First-principles data

We ran r2SCAN on Zn2Pt2Hf (Fddd) and found that its colour CIELAB (L*) is 78, its colour CIELAB (a*) is 0.00, its colour CIELAB (b*) is 3 and its colour CIELAB (C*) is 3. We ran r2SCAN on AgCu8 (I4/mmm) and found that its mean Bader charge (Cu) is 0.01 e and its mean Bader charge (Ag) is -0.09 e. We ran r2SCAN on Pd3Rh2La (Cmmm) and found that its electrons per atom (filled shells, Pd 4d) is 9.2 and its band centre from the Fermi level (filled shells, Pd 4d) is -3.03 eV. When Ir3ZnSr4O12 (P-1) is calculated with r2SCAN, the calculated band gap with spin-orbit coupling is 0.00 eV. When Sn4InAg15 (P4/mmm) is calculated with r2SCAN, the wavelength (dip in reflectance) is 500 nm and the reflectance (dip in reflectance) is 56 %. When B2 ErSb is calculated with r2SCAN+rVV10, the plasma frequency is 4.14 eV, the rms Fermi velocity is 6.09 ×10⁵ m/s and the resistivity times mean free path is 18.9 ×10⁻¹⁶ Ω m². When RuSrN3 (P2/m) is calculated with r2SCAN, the interband ε2 (0.5 eV) is 32, the interband ε2 (0.75 eV) is 35, the interband ε2 (1 eV) is 22, the interband ε2 (1.25 eV) is 21, the interband ε2 (1.5 eV) is 19 and the interband ε2 (2 eV) is 14. We ran r2SCAN on ordered Hf0.5Zr0.5CuGa (P-6m2) and found that its volume is 16.3 Å³ per atom.